Simulation summary

Calculations on the band of the bend of NH bonded to two Si (mixed with the antisymmetric Si-N stretch of NH bonded to two Si; the higher in wavenumber of 2 such; one mode per cell) at the reacting site after the step N-H* + MoF6 → N-MoF5* + HF on (0001)-oriented β-Si3N4 with 6.0 NH2 and 6.0 NH surface species per nm² (slab model with a cell area of 1.5 nm²) with GGA-PBEsol (remark: not checked against measurements; other bonds also changed, which the equation doesn't show; the product may have lower forms) yield an IR intensity per cell with the field normal to the surface of 11 km/mol.
With rev-vdW-DF2, we obtain for the band of the rock of CH3 bonded to C (mixed with the C-C stretch of CH3 bonded to C; the 2nd highest in wavenumber of 3 such; one mode per cell) at the reacting site after the step O-H* + SiMe3(OEt) → O-SiMe2(OEt)* + CH4 on Q³ α-cristobalite SiO2(101) surface (4.9 SiOH nm⁻²) (slab model with a cell area of 1.6 nm²) (remark: not checked against measurements; the product may have lower forms) an IR intensity per cell with the field normal to the surface of 2.8 km/mol.
Calculations on the band of the N-C stretch of CH2 bonded to C and N (mixed with the C-C stretch of CH3 bonded to C; the lower in wavenumber of 2 such; one mode per cell) at the reacting site after the step O-H* + Hf(NEtMe)4 → O-Hf(NEtMe)3* + HNEtMe on OH/H-terminated Si(100)-(2×1) (one of each per dimer, all OH on the same side of the dimer row) (slab model with a cell area of 1.2 nm²) with rev-vdW-DF2 (remark: not checked against measurements; the product may have lower forms) yield an IR intensity per cell with the field normal to the surface of 2.3 km/mol.
With rev-vdW-DF2, we obtain for the band of the symmetric Ru-C stretch of CH3 bonded to three Ru (one mode per cell) at the reacting site after the step AlMe3 → AlMe2* + Me* on p(2×2)-O on Ru(0001) at a quarter monolayer in hcp hollows (slab model with a cell area of 1.0 nm²) (remark: not checked against measurements; the product may have lower forms) an IR intensity per cell with the field normal to the surface of 0.5 km/mol.